Calculated properties

At the r2SCAN+rVV10 level, Bi2 S1 Se2 (space group R-3m) shows an exfoliation energy of 18.0 meV Å⁻², an energy of exfoliation of 52 meV atom⁻¹ and an ionization potential (IP) of the isolated layer of 6.23 eV. According to r2SCAN+rVV10, Al1 Cl3 (space group C2/m) has an exfoliation energy of 12.1 meV Å⁻², an energy of exfoliation of 46 meV atom⁻¹, an ionization potential (IP) of the isolated layer of 8.28 eV, a monolayer electron affinity of 1.99 eV and a layer thickness between outermost atomic planes of 2.65 angstrom. At the r2SCAN+U+rVV10 level, F12 Mn1 Mo2 (space group P-1) shows an exfoliation energy of 16.3 meV Å⁻², an energy of exfoliation of 27 meV atom⁻¹, an ionization potential (IP) of the isolated layer of 7.70 eV, a monolayer electron affinity of 5.93 eV and a layer thickness between outermost atomic planes of 7.37 angstrom. At the r2SCAN+rVV10 level, F3 Nb1 O1 (space group Aem2) shows an exfoliation energy of 23.3 meV Å⁻², an energy of exfoliation of 73 meV atom⁻¹, an exfoliation energy from a more stable stacking of 24.1 meV Å⁻², an ionization potential (IP) of the isolated layer of 10.25 eV and a monolayer electron affinity of 6.88 eV. At the r2SCAN+rVV10 level, Se2 W1 (space group P-6m2) shows an exfoliation energy of 14.6 meV Å⁻², an energy of exfoliation of 46 meV atom⁻¹, an exfoliation energy from a more stable stacking of 22.5 meV Å⁻² and an ionization potential (IP) of the isolated layer of 5.35 eV. At the r2SCAN+U+rVV10 level, Cl6 K1 Mo2 O2 (space group C2/m) shows an exfoliation energy of 14.3 meV Å⁻², an energy of exfoliation of 53 meV atom⁻¹, a monolayer DOS at E_F of 0.22 per eV per atom, a work function of the layer of 6.77 eV and a layer thickness between outermost atomic planes of 3.42 angstrom. At the r2SCAN+rVV10 level, As1 Ba6 Pt2 (space group C2/m) shows an exfoliation energy of 31.8 meV Å⁻², an energy of exfoliation of 196 meV atom⁻¹, a monolayer DOS at E_F of 0.44 per eV per atom, a work function of the layer of 2.61 eV and a layer thickness between outermost atomic planes of 3.34 angstrom. According to r2SCAN+rVV10, S4 Sn1 Zr1 (space group Pmn21) has an exfoliation energy of 16.3 meV Å⁻², an energy of exfoliation of 64 meV atom⁻¹ and an ionization potential (IP) of the isolated layer of 6.93 eV.